Simulation summary

Q: What does PET-OMat-S (machine-learned potential) give for Ti$_4$SiN$_3$ (space group #194)?
A: The volume per atom is 11.0 Å3/atom.

Q: What does MACE-MPA-0 (machine-learned potential) give for Co$_2$PdNi (space group #166) (-1% biaxial strain in the (0001) plane)?
A: The volume per atom is 12.1 Å3/atom.